Computed values

crystal; space group; system; theory; remark; change in unrelaxed cleavage energy per As atom with respect to the pristine crystal [eV]; ideal cleavage strength (rigid separation, estimated at the opening where the PBEsol stress peaks) [GPa]; relative change in peak traction with respect to the pure crystal, estimated at the PBEsol peak opening [%]
Co; P6_3/mmc; cleavage through a sheet of As on Co sites in the (0001) plane, 4.78 As atoms/nm² (1 per 4 primitive surface cells), charge-neutral supercell, cleaved between atomic layers 1.98 Å apart; r²SCAN+rVV10 on rescaled PBEsol geometries; not checked against measurements; -1.62; 27.4; -25.7